DFT results

When the dissociation of adsorbed CH₃CH(CH₃)OH into adsorbed CH₃C(CH₃)OH and H on CO-precovered Rh(111) (9.9 CO per nm²) (1.01 nm² surface supercell) is calculated with harmonic transition-state theory on RPBE//rev-vdW-DF2 (remark: the barrier may be too low, as DFT didn't follow the whole path; any barrier to entering the layer is left out; may be too fast, as any rise to the separated fragments isn't counted), the log10 of the reaction probability per collision from the gas (300 °C, if the layer doesn't block it) is -20.2. When HCl on clean monoclinic WO₃(001) (not dissociated, surface concentration 0.92E14 cm-2) is calculated with r²SCAN+rVV10, the shortest bond from adsorbate Cl to surface W is 2.84 Å, the shortest hydrogen bond (Cl-H···O, from the adsorbate's H to the acceptor) is 1.63 Å and the largest change in Cl-H bond length on adsorption is 0.058 Å. When an O atom (bonded to 1 Ga and 2 Zn; to 1 In, 1 Ga and 2 Zn without the defect; 3.68 Å from the defect) at interstitial H (charge +1; as a hydroxyl; nearest metals Zn at 2.3 Å, Zn at 2.4 Å, Zn at 2.8 Å, In at 2.9 Å and Zn at 2.9 Å) in In-Ga-Zn oxide (amorphous, 4:2:3 metal atomic ratio) is calculated with HSE06 on r²SCAN geometries (remark: such values missed their lab check; a learned potential made the glass), the quadrupole coupling C_Q of ¹⁷O is 4.66 MHz. When the Ca–Ru pair (neutral atoms, isolated) (lowest-energy spin-unrestricted solution found) is calculated with scalar-relativistic r²SCAN, the expectation value of S² (0.6 Å apart) is 0.00, the expectation value of S² (0.7 Å apart) is 0.00, the expectation value of S² (0.8 Å apart) is 0.00, the expectation value of S² (0.9 Å apart) is 0.00, the expectation value of S² (1 Å apart) is 0.00 and the expectation value of S² (1.1 Å apart) is 0.00.